Simulation summary

r2SCAN+rVV10 gives one Hf atom adsorbed on the bare (0001) surface of α-Al₂O₃ (remark: the adatom is metastable, as it's lower once it enters or rearranges the surface) a distance to the nearest O atom (at its lowest site) of 2.00 Å, a height above the clean surface's outermost atom (at its lowest site) of 1.31 Å, a Bader charge (at its lowest site) of 1.44 e and a magnitude of its Hirshfeld spin moment (at its lowest site) of 0.00 μB.